Within r²SCAN, Zr$_5$Sn$_3$ (space group P6$_3$/mcm) is found to have a volume of 22.8 Å³ per atom.